DFT results

HSE06 gives Sc(Zr) in ZrO glass (atomic ratio Zr:O = 33.3:66.7) (remark: this method missed its lab check; a learned potential made the glass) a spread (1σ) across sites of the vertical defect level above E_v for charge 0 to -1 of 0.27 eV.
HSE06 predicts that Cl on O's site in amorphous HfO2 (remark: this method missed its lab check; a learned potential made the glass; only 3 of 6 sites gave a value) has a spread (1σ) across sites of the vertical defect level above E_v for charge 0 to +1 of 0.42 eV and a spread (1σ) across sites of the vertical defect level above E_v for charge -1 to 0 of 0.40 eV.